crystal	system	method	remark	min. Si-Ni bond distance [Å]	longest Si–Ni bond length [Å]	d(Si–Si) [Å]	surface–adsorbate Si–Cl bond length [Å]
clean NiSi(010) (Pnma setting, b the shortest axis)	surface Si atom (bonded to 4 Ni and Si, and to Cl of the adsorbate; 0.1 Å above the adsorbate-free surface's top heavy atom) beside adsorbed atomic Cl, coverage 0.89 per nm²	r2SCAN+rVV10	the thin slab distorts; the surface is metastable, as it has a lower form	2.26	2.44	2.48	2.09